* non-crystalline InGaZnO4 formed by cooling at 3 kelvin per picosecond, Zn atom (bonded to 4 O; 2.98 Å from the defect) at an O vacancy holding two H (charge +2; as one H on metal and a hydroxyl; the missing O was bonded to 1 In, 1 Ga and 1 Zn; nearest metals In at 2.0 Å, Ga at 2.0 Å, Zn at 2.5 Å, Zn at 2.9 Å and Ga at 2.9 Å): HSE06 on r2SCAN geometries (remark: such values missed their lab check; a learned potential made the glass) C_Q(⁶⁷Zn) 30.3 MHz